crystal	case	theory	remark	result
β-Si3N4	silicon-site zirconium, uncharged defects at 1E20/cm3, mean over crystal directions	HSE06 (partly with r2SCAN force constants) + T-matrix and Boltzmann transport	the same calculation in r2SCAN missed its lab check; may not be converged in the phonon mesh; this method makes the pure crystal's conductivity far too high; a defect's relative effect may be much too large	loss of lattice thermal conductivity (LTC) at room temperature 67 %
trifluoroacetylacetone (enol) adsorbed on Si(100)-(2×1), with one Cl on each dimer atom	molecular adsorbate, areal density 0.85 nm⁻²	r2SCAN+rVV10	-	distortion energy of the surface on adsorption 0.00 eV; adsorbate strain energy (distortion/interaction analysis) 0.01 eV; E_int between the deformed adsorbate and surface -0.39 eV; nonlocal dispersion component of E_ads -0.28 eV
AuF2 + F⁺ + 2e⁻ channel in the electron ionization of gas-phase AuF3	-	B2GP-PLYP-D3(BJ)//ωB97X-D3(BJ)	not checked against measurements; an electronic state is unsure	thermochemical threshold at 0 K 19.12 eV
low-density non-crystalline InGaZnO4 (mass density 5.53 g/cm³)	O atom (neighbours Zn at 1.90 Å (which has 4 O), In at 2.09 Å (5 O), In at 2.10 Å (6 O); 2.92 Å from the defect) at an O vacancy (charge +1; the missing O was bonded to 2 In and 1 Zn; nearest metals In at 2.1 Å, In at 2.1 Å, Zn at 2.7 Å, Zn at 3.6 Å and Zn at 3.7 Å)	HSE06 on r2SCAN geometries	a learned potential made the glass; it may ionize in a larger cell; this form is never the stable one in HSE06	spin-up minus spin-down s-electron count in the atomic PAW sphere 0.007 electrons; l = 1 projected spin population in the atom's PAW augmentation sphere 0.033 electrons
disordered RuO2 layer on Ru(0001), with 3.8 OH per nm² (a model of ruthenium's native oxide)	reaction MoCl5 → MoCl4* + Cl* at a full inhibitor layer of bis(dimethylamino)dimethylsilane (bound by SiMe2(NMe2)2 + H* → SiC4H12N* + C2H7N; 1.9 per nm²), 1.57 nm² cell	optB88-vdW//r2SCAN+rVV10	not checked against measurements; from a constrained structure, not a true saddle; its electronic state is in doubt; one patch of a glass that a learned potential made; other bonds change too	apparent barrier (transition state vs. separated reactants) -1.44 eV; change in transition-state energy on inhibition, inhibited minus uninhibited, most favourable site on each surface 0.55 eV
gaseous MoClBr2⁻	quintet, anion of: dibromochloromolybdenum	ωB97X-D3(BJ)	-	Hirshfeld charge q(Mo) 0.26 e; Hirshfeld charge q(Cl) -0.43 e; Hirshfeld q_min(Br) -0.44 e; most positive bromine Hirshfeld atomic charge -0.40 e; Hirshfeld atomic spin population of molybdenum 3.57; Hirshfeld atomic spin population of chlorine 0.14
amorphous Al2O3 with 7.2 OH per nm²	reaction SiH2Cl2 → SiH2Cl* + Cl*, 1.11 nm² cell	r2SCAN+rVV10	not checked against measurements; a product has no bond to the surface, and might desorb; one patch of a glass that a learned potential made; other bonds change too; the slab has a lower form	reaction energy before product desorption, relative to the separated reactants -0.98 eV
hydroxylated monoclinic HfO2 (001) facet with 7.6 μ-OH groups per nm²	surface O atom (bonded to 2 Hf, and to Hf of the adsorbate; 0.2 Å below the adsorbate-free surface's top heavy atom) beside the adsorbed product of the step O-Hf(NEtMe)3* + H2O → O-Hf(NEtMe)2(OH)* + HNEtMe (earlier: Hf(NEtMe)4 binds at O-H and loses NEtMe as HNEtMe), coverage = 0.95/nm2	r2SCAN ΔSCF on r2SCAN+rVV10 geometries	its lab check passed, but had no case like this; the product may have lower forms	binding energy Eb of the oxygen 1s level with respect to the vacuum level of the surface without adsorbates (calibrated to one measured line) 535.26 eV; ΔEB(O 1s) relative to the substrate line -0.04 eV; ΔBE_initial(O 1s) vs. substrate peak -0.12 eV; final-state relaxation term in BE(O 1s) − BE(substrate O 1s) 0.08 eV
NH3* → NH2* + H* on Mo(110) already carrying 2.7 × 10¹⁴ CH2CHCH2/cm²	supercell area of 1.12 nm²	harmonic transition-state theory on RPBE//rev-vdW-DF2	the barrier may be too high, as the path starts above the reactants' lowest state; any barrier to entering the layer is left out	log10(sr) at 300 °C, with sr the reactive sticking coefficient without blocking by the layer -8.4
cubic MgO (110) slab model (rock salt, Fm-3m, 10 cation layers, no substrate)	2×2 surface unit cell, area 50 Å², H2O adsorbed on both sides, 7 on each	LDA on r2SCAN+rVV10 geometries	not checked against measurements	energy relative to the bulk rock salt (Fm-3m) phase and free H2O at 0 K -279.6 meV per cation
In-Zn-O in the amorphous phase (In:Zn at. ratio 1:3)	O atom (of those within 4 Å) whose 1s level changes most at an O vacancy (charge 0)	r2SCAN ΔSCF	not checked against measurements; a learned potential made the glass; most sites may ionize in a larger cell; some sites aren't minima in HSE06; some sites include a lasting rearrangement of the glass	average O 1s chemical shift from the mean oxygen binding energy in the defect-free film (16 sites) -0.12 eV; ΔBE(O 1s) relative to the O mean in the defect-free film (min of 16 sites) -0.82 eV; highest O 1s core-level shift among 16 sites, relative to the mean O 1s binding energy of the defect-free film 0.50 eV; O 1s ΔBE spread (1σ over 16 sites) 0.32 eV; relative O 1s binding energy (O mean in the defect-free film set to zero), mean across the 3 sites with 3 In + 1 Zn coordination -0.36 eV; relative O 1s binding energy (O mean in the defect-free film set to zero), mean across the 8 sites with 1 In + 3 Zn coordination -0.03 eV
[Ru(HO2)(H2O)5]3+ (solvent: water)	octahedral, triplet, ligand bound by 1 O, protonated at O; ligand, in any protonation state: peroxide	B3LYP-D4/C-PCM with no outer waters	a structure keeps a stray imaginary mode; a ligand is largely a radical, so the oxidation state is only formal	highest harmonic vibrational frequency 3770 1/cm